{"formula": "Cr2SiO4", "sg": "No. 70", "xc": "GGA-PBE", "formation energy per atom [eV atom⁻¹]": -1.94}
{"formula": "PdMgSr", "sg": "No. 62", "xc": "GGA-PBE", "formation energy per atom [eV atom⁻¹]": -0.55}
{"formula": "CuSr2O2F2", "sg": "No. 64", "xc": "r²SCAN", "formation energy per atom [eV atom⁻¹]": -2.88}
{"formula": "Al3ZnHf2", "sg": "No. 166", "xc": "r²SCAN", "formation energy per atom [eV atom⁻¹]": -0.50}
{"formula": "CrHoB4", "sg": "No. 65", "xc": "GGA-PBE", "formation energy per atom [eV atom⁻¹]": -0.68}
{"formula": "ReVCl6", "sg": "No. 31", "xc": "r²SCAN+U", "formation energy per atom [eV atom⁻¹]": -1.16}
{"formula": "Fe2SrO4", "sg": "No. 8", "xc": "r²SCAN", "formation energy per atom [eV atom⁻¹]": -2.15}
{"formula": "BaNiO2", "sg": "R-3m", "xc": "r²SCAN+U", "formation energy per atom [eV atom⁻¹]": -1.73}
{"formula": "Bi2GdO4Br", "sg": "No. 123", "xc": "r²SCAN", "formation energy per atom [eV atom⁻¹]": -2.13}
{"formula": "Mn5SiB2", "sg": "No. 140", "xc": "r²SCAN", "formation energy per atom [eV atom⁻¹]": -0.35}
{"formula": "Rb2KOsO4", "sg": "I4/mmm", "xc": "r²SCAN", "formation energy per atom [eV atom⁻¹]": -1.51}
{"formula": "Fe2VB2", "sg": "No. 59", "xc": "GGA-PBE", "formation energy per atom [eV atom⁻¹]": -0.46}
{"formula": "HoO2H", "sg": "No. 160", "xc": "r²SCAN+rVV10", "formation energy per atom [eV atom⁻¹]": -2.84}
{"formula": "vacancy-ordered double perovskite RuCs2Cl6", "sg": "No. 225", "xc": "GGA-PBE", "formation energy per atom [eV atom⁻¹]": -1.31}
{"formula": "CoNbSi", "sg": "No. 62", "xc": "GGA-PBEsol", "formation energy per atom [eV atom⁻¹]": -0.81}
{"formula": "FeKF4", "sg": "No. 88", "xc": "r²SCAN+U", "formation energy per atom [eV atom⁻¹]": -2.76}